crystal & symmetry & system & method & average DOS within approximately ±0.2 eV of the Fermi level [states/eV per atom] & spin polarization near the Fermi level [%] & maximum site-projected spin moment [μ_B] \\
\hline
Fe$_{4}$Pt$_{4}$Ni & #139 & at 16 GPa & r2SCAN & 0.844 & -60.62 & 3.016 \\